Computed values

Formula & Symmetry & Theory & Offset of the lowest direct bandgap above the fundamental bandgap (HSE06 hybrid functional with spin–orbit interaction) [eV] & Spin–orbit lowering of the HSE06 gap E$_{g}$ [eV] \\
\hline
MoB$_{2}$P$_{4}$ & P6$_{3}$mc, no. 186 & HSE06 with spin-orbit coupling & 0.23 & 0.10 \\